Computed values

r2SCAN+rVV10 predicts that a Si atom (in a molecule with no bond to the surface; bonded to 3 O and C) of intact adsorbed Si(nPr)(OMe)3 on α-cristobalite SiO2(101) surface with 2.4 OSi(CH3)3 and 2.4 OH groups per nm² (adsorbed at an areal density of 0.61/nm²) (remark: one of several forms of this termination) has a shortest Si–O bond length of 1.62 Å, a maximum Si–O bond length of 1.65 Å, a bond distance R(Si–C) of 1.85 Å and a height z (z = 0 at the top heavy atom of the adsorbate-free surface) of 0.3 Å.